Calculated properties

| crystal | space group | method | result |
|---|---|---|---|
| NaAmW2O8 | I-4 | r²SCAN | me* in the ab plane 15 m_e |
| BaSrMgAs2 | Cmc21 | r2SCAN+rVV10 | effective mass of electrons along the crystallographic a axis 0.26 m_e; electron effective mass along c 0.87 m_e; me* along b 0.87 m_e |
| CuFe3(PO4)4 | Pm | r2SCAN+U | me* along b 0.46 m_e |
| H2BOF3 | P21/c | r2SCAN+rVV10 | CB effective mass me* at 13° from the a* direction 0.60 m_e; me* along b 0.62 m_e; me* at 13° from c 0.65 m_e |
| CaVAs2O7 | P21/c | r2SCAN+U | me* along b 7.2 m_e; electron effective mass at 6° from the a axis 18 m_e |
| Sr5Sn2P6 | Pbam | r2SCAN+rVV10 | electron effective mass along c 0.13 m_e; me* along b 0.15 m_e; effective mass of electrons along the crystallographic a axis 0.49 m_e |
| Rb2Ac2PaSe6 | C2/m | r2SCAN+rVV10 | me* along b 2.8 m_e; electron effective mass at 3° from the a axis 3.0 m_e; conduction-band effective mass at 3° from the normal to the (001) plane 18 m_e |
| SrVI4 | C2/m | r2SCAN+U+rVV10 | me* along b 1.1 m_e; me* at 6° from c 4.5 m_e; CB effective mass me* at 6° from the a* direction 25 m_e |
| CrZrVO6 | P42nm | r2SCAN+U | me* in the ab plane 1.6 m_e; electron effective mass along c 1.7 m_e |
| Cs2RbK3F6 | C2/m | r²SCAN | electron effective mass me* at 20° to [10−1] 0.53 m_e; electron effective mass perpendicular to that direction 0.46 m_e |
| AuRu(SO4)2 | P-1 | r²SCAN | electron effective mass me* at 25° to [101] 23 m_e |
| Na3EuTi2Nb2O12 | P1 | r²SCAN | conduction-band effective mass at 18° to the b direction 7.3 m_e; CB effective mass me* at 18° from the a* direction 14 m_e |